Calculated properties

compound & symmetry & functional & heat of formation [eV/atom] \\
\hline
hexagonal cesium zinc antimonide CsZnSb & P6₃/mmc & HSEsol & -0.46 \\